Calculated properties

formula  case  theory  Al-O bond length of the adsorbed species [Å]  C-O bond length of the adsorbed species [Å]  maximum C-N bond length within the adsorbate [Å]
Al(C2H5)2(dmap) adsorbed on Al-terminated NiAl(100)  dmap: 1-dimethylamino-2-propoxide  rev-vdW-DF2  1.91  1.45  1.50